Simulation summary

formula; space group; system; method; remark; result
AgZn2InS4; I-42m; electrons; HSE06 + SOC; -; "Seebeck coefficient at 300 K and a carrier concentration of 1e+18 cm⁻³ -281 μV K⁻¹; Seebeck coefficient at 300 K and a carrier concentration of 1e+19 cm⁻³ -112 μV K⁻¹; Seebeck coefficient at 300 K and a carrier concentration of 1e+20 cm⁻³ -30 μV K⁻¹"
Sr3P14; P21/c; holes; r2SCAN + SOC; -; "Seebeck coefficient at 600 K and a carrier concentration of 1e+18 cm⁻³ 758 μV K⁻¹; Seebeck coefficient at 600 K and a carrier concentration of 1e+19 cm⁻³ 560 μV K⁻¹; Seebeck coefficient at 600 K and a carrier concentration of 1e+20 cm⁻³ 362 μV K⁻¹; Seebeck coefficient at 600 K and a carrier concentration of 1e+21 cm⁻³ 168 μV K⁻¹"
Zr2FeNiSb2; R3m; -; r2SCAN; -; "mean on-site force constant Φii of Zr 188 N/m; mean on-site force constant Φii of Fe 192 N/m; mean on-site force constant Φii of Ni 131 N/m; mean on-site force constant Φii of Sb 188 N/m"
As2Se2S; R3m; holes; r2SCAN + SOC; The undoped crystal's own electrons and holes change the coefficient by 10 μV/K or more up to 10¹⁸ per cm³ at 600 K and up to 10¹⁹ at 900 K, and the second set's often at heavier doping and lower temperature too. Those values hang on the gap, and on giving electrons and holes the same relaxation time. r2SCAN usually makes a gap too narrow. HSE06 gives these bands a gap of 0.97 eV; "Seebeck coefficient at 600 K and a carrier concentration of 1e+18 cm⁻³ 666 μV K⁻¹; Seebeck coefficient at 600 K and a carrier concentration of 1e+19 cm⁻³ 493 μV K⁻¹; Seebeck coefficient at 600 K and a carrier concentration of 1e+20 cm⁻³ 299 μV K⁻¹; Seebeck coefficient at 600 K and a carrier concentration of 1e+21 cm⁻³ 122 μV K⁻¹"
CaMgTe2O6; C2/c; at 300 K; r2SCAN; -; "phonon frequency below which 50% of the heat is carried for a grain size of 100 nm 59 1/cm; phonon frequency below which 90% of the heat is carried for a grain size of 100 nm 290 1/cm"
LaYTi2O6 (lanthanum yttrium titanium oxide); Pmc2_1; -; r2SCAN+U and HSE06; -; εs 21.5
ZnBeSi2P4; I-4; at 300 K; r2SCAN; -; "phonon frequency below which 50% of the heat is carried for a grain size of 100 nm 103 1/cm; phonon frequency below which 90% of the heat is carried for a grain size of 100 nm 246 1/cm"
Sr3Al2MoO9 (strontium aluminum molybdenum oxide); P-3m1; holes; HSE06 + SOC; -; "Seebeck coefficient at 300 K and a carrier concentration of 1e+18 cm⁻³ 591 μV K⁻¹; Seebeck coefficient at 300 K and a carrier concentration of 1e+19 cm⁻³ 396 μV K⁻¹; Seebeck coefficient at 300 K and a carrier concentration of 1e+20 cm⁻³ 222 μV K⁻¹; Seebeck coefficient at 300 K and a carrier concentration of 1e+21 cm⁻³ 125 μV K⁻¹"